Simulation summary

Calculations on the reaction Al(CH₃)₃Cl* → Al(CH₃)₃* + Cl* on Al-terminated D023-ZrAl₃(110) with r²SCAN+rVV10//rev-vdW-DF2 (remark: this method puts whole depositions too far uphill) yield an energy change of the surface reaction, each species adsorbed on its own of -0.83 eV.